Calculated properties

formula & symmetry & system & method & remark & result \\
\hline
rhombohedral Hf$_3$Ti$_2$C$_2$N$_3$ & R$\bar{3}$m, no. 166 & - & r²SCAN & - & lattice parameter along the a axis 3.161 angstrom; c lattice constant 38.56 angstrom \\
tetragonal Cs$_2$AgAuCl$_2$Br$_4$ & I4/mmm, no. 139 & selenium substituting for chlorine, 1-in-8 replacement & PET-OMat-S+D3(BJ) (machine-learned potential) & - & substitutional energy 2.65 eV \\
NbMo5 & C2/m & (010) surface, 8.9 Å film & HSE03 & doubtful: it includes the strain energy of another functional's geometry & E$_{surf}$ 3.07 J/m² \\
(100) orthorhombic TlIn$_4$I$_5$ surface & Immm, no. 71 & film thickness 4.8 Å & HSE & - & conduction band minimum below the vacuum level 2.33 eV \\
cubic CrFe$_4$Rh & F$\bar{4}$3m, no. 216 & gold substituting for rhodium, 1-in-4 replacement & WC & doubtful & electronic density of states near the Fermi level (within about 0.4 eV) 0.908 states/eV per atom; spin polarisation near the Fermi level -2.29 %; total magnetization of the cell 22 μ_B; largest local magnetic moment (spin contribution) 2.082 μ_B \\
orthorhombic Hf$_3$TiIn & Cmcm, no. 63 & tantalum substituting for hafnium (site 2 of 3), 16.7% Ta substitution & r²SCAN & - & lattice parameter along the a axis 4.104 angstrom; lattice constant b 22.76 angstrom; c lattice constant 4.395 angstrom; average distance from the impurity site to the 12 nearest atoms 3.046 angstrom; per-atom volume change ΔV/V$_0$ -2.187 % \\
ScVB$_4$ & - & (11$\bar{2}$0) slab, ~8 Å thick, outermost Sc replaced by Y & r²SCAN & - & work function φ 3.76 eV \\
Si8Ge5Sn3 & Cm & - & HSE & - & electronic density of states near the Fermi level (within about 0.4 eV) 0.043 states/eV per atom \\
ZrIr7 & Fm-3m & neutral Ir vacancy (next to 10 Ir and 2 Zr), 32-atom cell, Ir-rich & mBEEF & doubtful: it includes the strain energy of another functional's geometry & defect formation enthalpy ΔH$_f$ 2.33 eV \\
orthorhombic CaFe$_2$Al$_3$ & Cmcm, no. 63 & neutral aluminum-site vacancy (8-fold site), periodic cell with 24 atoms & SOGGA & - & electronic density of states near the Fermi level (within about 0.4 eV) 0.743 states/eV per atom; spin polarisation near the Fermi level -28.35 %; total magnetization of the cell 11.11 μ_B; largest local magnetic moment (spin contribution) 1.653 μ_B \\
tetragonal Cs$_3$CdH$_5$ & I4/mcm, no. 140 & neutral cadmium-site vacancy, periodic cell with 36 atoms & HSE & - & mean radial displacement of the defect's first coordination shell (positive outward) -0.396 angstrom; greatest distance moved by any host atom 2.217 angstrom \\
monoclinic YScGa$_2$N$_4$ & P2/m, no. 10 & neutral scandium-site vacancy, vs. pure elements, 32 atoms/cell & GGA-PBEsol & - & defect formation enthalpy ΔH$_f$ 8.44 eV \\
Heusler LiNi$_2$Ge & - & cobalt substituting for nickel, 1-in-16 replacement & r2SCAN+rVV10 & - & substitutional energy 0.53 eV \\
Ti2Co2Cu2GaAl & P-4m2 & - & SOGGA & - & calculated energy band gap 0.00 eV \\
hexagonal Sr$_3$Ca$_2$Sb$_3$ & P6$_3$/mcm, no. 193 & scandium substituting for calcium, 1-in-8 replacement & PET-OMat-S (machine-learned potential) & - & substitutional energy 1.12 eV \\
(110) monoclinic Mn$_5$Fe$_2$ surface & C2/c, no. 15 & film thickness 7.9 Å & GGA-PBEsol & doubtful & work function φ 4.32 eV \\
Pb8SSe7 & Pmmm & neutral Pb vacancy (site 4 of 4), 32-atom cell, from the pure elements & GGA-PBEsol & doubtful & defect formation enthalpy ΔH$_f$ 1.96 eV \\
(100) orthorhombic Cd$_2$STe surface & Pmn2$_1$, no. 31 & film thickness 13.1 Å & HSEsol & - & calculated energy band gap 2.09 eV \\
(100) tetragonal K$_3$OBr surface & P4/mbm, no. 127 & film thickness 10.9 Å & HISS & doubtful: it includes the strain energy of another functional's geometry & E$_{surf}$ 0.28 J/m² \\
(100) tetragonal CaLa$_2$ThN$_4$ surface & I4/mmm, no. 139 & film thickness 10.2 Å & GGA-PBEsol & - & conduction band minimum below the vacuum level 1.79 eV \\
RbCrSe2 & R-3m & - & r2SCAN+rVV10 & - & magnetization M 0.75 Bohr magnetons per atom \\
As3Se2 & R-3m & Pb substituting for As (3-fold site), 1 in 21 & PET-MAD-S 1.6 (machine-learned potential) & doubtful: it includes the strain energy of another functional's geometry & substitutional energy -1.09 eV \\
ZrMn6AlSn5 & P-6m2 & Pb substituting for Sn (site 3 of 4), 1 in 15 & PBEsol+DMFT & - & largest persistent d-electron local moment in the paramagnet 2.287 μ_B; largest unscreened (instantaneous) d-shell local moment 2.835 μ_B \\
tetragonal Fe$_2$MnGeN & I4/mcm, no. 140 & - & r²SCAN & not the ground state; doubtful & V/N 11.7 Å3/atom \\
wurtzite ZnS & - & silver substituting for zinc, 1-in-18 replacement & r2SCAN+rVV10 & doubtful & total magnetization of the cell 0.456 μ_B; largest local magnetic moment (spin contribution) 0.081 μ_B \\
Hf$_3$ZrS$_2$Se$_6$ & - & free-standing 2D crystal & HSE & - & E$_{vac}$ − E$_{VBM}$ 6.32 eV \\
CoPd6Zn & P4/mmm & neutral Co-on-Zn antisite, 32-atom cell, from the pure elements & GGA-PBEsol & - & defect formation enthalpy ΔH$_f$ 1.58 eV \\
NbVMn$_2$ & - & (110) slab, ~10 Å thick, outermost Mn replaced by Re & BEEF-vdW & - & electronic density of states near the Fermi level (within about 0.2 eV) 0.824 states/eV per atom \\
Fe3RuGa2 & P1 & - & GGA-PBEsol & doubtful: it relaxed to a cell whose proportions differ from the given one's by over 8% & V/N 12.4 Å3/atom \\
cubic CaPbF$_6$ & Fm$\bar{3}$m, no. 225 & indium substituting for lead, 1-in-4 replacement & r2SCAN+rVV10 & - & substitutional energy 0.84 eV \\
tetragonal PtPdNi$_2$Si$_2$ & P4mm, no. 99 & - & vdW-DF-C09 & - & calculated energy band gap 0.00 eV \\
tetragonal YPtAu$_2$ & I$\bar{4}$m2, no. 119 & neutral gold-site vacancy (site 2 of 2), periodic cell with 36 atoms & HSE & - & electronic density of states near the Fermi level (within about 0.4 eV) 0.283 states/eV per atom \\